DFT results

When tetragonal KMgSb in P4/nmm, no. 129 is calculated with r2SCAN+rVV10, the ab-plane effective electron mass is 0.23 m0 and the electron effective mass along c is 1.5 m0.

When tetragonal Sc2Au2Ga in P4/mbm, no. 127 is calculated with DFT (r2SCAN), the E_form is -0.74 eV/atom.

We ran DFT (r2SCAN) on tetragonal LuZrSb in I4/mmm, no. 139 and found that its bare intraband plasma frequency ħω_p is 3.56 eV, its minimum unscreened ħω_p over polarizations is 2.87 eV, its lowest volume plasmon energy Ep is 16.28 eV, its solar absorptance of an opaque sample is 50 %, its T_lum (film thickness 10 nm) is 33 % and its hyperbolic bandwidth is 0.00 eV.

We ran DFT (r2SCAN) on orthorhombic Sc3Ni4Ge4 in Immm, no. 71 and found that its ε2 at 3 eV excluding the intraband (Drude) term is 14 and its ε2 at 5 eV excluding the intraband (Drude) term is 9.3.